Computed values

According to DD-PBE0 on HSE06 geometries, F on N's site next to Zn on Ga's site in wurtzite GaN (space group P63mc) (charge 0, spin 1/2, about C1 symmetry, nucleus: Ga with 4 N at 1.94 to 1.95 Å, 3.15 Å from the atom with the most spin) (remark: this charge is never the stable one; the isotropic part lacks core polarization) has an isotropic hyperfine parameter a(⁶⁹Ga) of 73.6 MHz and a ⁶⁹Ga anisotropic hyperfine parameter b (A∥ = a + 2b) of 3.06 MHz.
At the DD-PBE0 on HSE06 geometries level, the complex formed by O-site S and an O vacancy defect in monoclinic gallium oxide (charge +1, spin 1/2, on the O site with 3 Ga at a mean 1.91 Å and the O site with 3 Ga at a mean 1.91 Å, about C1 symmetry, nucleus: Ga with 5 O at 1.90 to 2.02 Å, 3.54 Å from the atom with the most spin) (remark: this charge is never the stable one; the isotropic part lacks core polarization) shows an isotropic hyperfine parameter a(⁶⁹Ga) of 98.6 MHz and a ⁶⁹Ga anisotropic hyperfine parameter b (A∥ = a + 2b) of 6.53 MHz.